According to PET-OMat-S (machine-learned potential), ZrAu<sub>2</sub>Al<sub>2</sub> (P4/nmm, no. 129) has a lowest optical phonon frequency at Γ (imaginary shown as negative) of 41.14 cm⁻¹.